Computed values

Crystal & Space group & System & Functional & Remark & Result \\
\hline
MgMnHfSe$_4$ (magnesium manganese hafnium selenide) & Imma & In incorporated on the Mn sublattice, 1 in 4 & PBEsol+DMFT & - & maximum long-time d-shell magnetic moment in the paramagnetic phase 4.792 Bohr magnetons; maximum equal-time d-shell moment 4.814 Bohr magnetons \\
Fe-Pt-Pd-Ni compound Fe$_6$Pt$_3$PdNi$_2$ & P4/mmm & Co incorporated on the Fe sublattice (site 1 of 3), 16.7% Co & DFT-PBEsol & - & cell length a 2.630 Å; lattice constant c 21.69 Å; doped-site bond distance d$_{avg}$, averaged over the 12 nearest neighbours 2.570 Å; per-atom volume change ΔV/V$_0$ -0.516 % \\
Hf$_6$C (hafnium carbide) & P$\bar{3}$1m & B incorporated on the C sublattice, 1 in 4 & PET-OMat-S (machine-learned potential) & - & energy of substitution 1.49 eV \\
HfIrRhSn & I-4m2 & Ta substituting for Hf, 1 in 8 & DFT-r2SCAN & - & cell length a 4.219 Å; lattice constant c 7.514 Å; doped-site bond distance d$_{avg}$, averaged over the 12 nearest neighbours 2.850 Å; per-atom volume change ΔV/V$_0$ -0.393 % \\
Zr$_4$V$_2$C$_3$N$_3$ & P3m1 & neutral N vacancy (next to 6 V), 36-atom cell & LAK & - & mean density of states in a window of roughly ±0.4 eV centred on E$_F$ 0.321 states/eV per atom; spin polarization near the Fermi level 21.43 %; net magnetic moment of the simulation cell (spin only) 4.97 Bohr magnetons; highest spin moment of any atom 1.728 Bohr magnetons \\
Bi2Te3 & R3m & sheet, 1 layer & DFT (LDA) & - & m$_e$* 0.08 mₑ \\
As$_2$SSe$_2$ & R$\bar{3}$m & nanosheet, 3 layers & r2SCAN+D3(BJ) & - & ionization potential (IP) 5.27 eV \\
Sc-Pt-Ag-In compound ScPtAgIn & F$\bar{4}$3m & (110) surface, 11.6 Å film & TM & doubtful & mean density of states in a window of roughly ±0.2 eV centred on E$_F$ 0.522 states/eV per atom \\
WC-type MoN & P$\bar{6}$m2 & - & DFT-PBEsol & - & mean density of states in a window of roughly ±0.4 eV centred on E$_F$ 0.551 states/eV per atom \\
Mg-Sc-Ni compound MgSc$_3$Ni$_8$ & Cm & Cu incorporated on the Ni sublattice (site 1 of 4), 1 in 24 & DFT-PBEsol & - & mean density of states in a window of roughly ±0.4 eV centred on E$_F$ 0.815 states/eV per atom \\
Pd-Au compound Pd$_3$Au & I4/mmm & (100) surface, 3.9 Å film & DFT-HSE06 & - & theoretical band gap E$_g$ 0.00 eV \\
Mn-Ni-In compound MnNi$_6$In & P4/mmm & - & optPBE-vdW & - & net spin moment 0.65 Bohr magnetons per atom \\
Zr-Ta compound ZrTa$_2$ & P6$_3$/mmc & Hf incorporated on the Ta sublattice (6-fold site), 1 in 24 & DFT-r2SCAN & - & energy of substitution 0.56 eV \\
Sn2STe & Pmc21 & (010) surface, 4.6 Å film & HISS & doubtful: the cells may differ in a second way, such as a distortion that only some of them made, so their differences needn't come from the stated change & theoretical smallest direct gap 2.058 eV \\
Sc$_7$Si$_2$Te$_2$ & Imm2 & In incorporated on the Si sublattice, 1 in 6 & DFT-r2SCAN & - & cell length a 4.040 Å; cell parameter along the b axis 13.85 Å; lattice constant c 8.851 Å; doped-site bond distance d$_{avg}$, averaged over the 9 nearest neighbours 2.999 Å; per-atom volume change ΔV/V$_0$ 1.648 % \\
chalcopyrite ZnSnAs$_2$ & - & Si incorporated on the Sn sublattice, 1 in 8 & DFT-HSE06 & - & cell length a 5.858 Å; lattice constant c 11.66 Å; doped-site bond distance d$_{avg}$, averaged over the 4 nearest neighbours 2.399 Å; per-atom volume change ΔV/V$_0$ -1.975 % \\